We ran r²SCAN molecular dynamics on the recoil ejection of SiHCl2 from the surface of (110)-oriented Si slab with one Si-H bond per top atom, to which 4.8 HCl per nm² is then added (1.25 nm² cell, 0 K, initial velocity along the outward normal given to the whole SiHCl$_{2}$ unit, which is anchored by 1 Si-Si bond and whose Si sits 1.91 Å below the top atom) (remark: not checked against measurements) and found that its estimated residual outward kinetic energy of SiHCl$_{2}$ after escape, for a recoil energy of 5.129 eV is 0.02 eV and its estimated residual outward kinetic energy of SiHCl$_{2}$ after escape, for a recoil energy of 5.411 eV is 0.23 eV.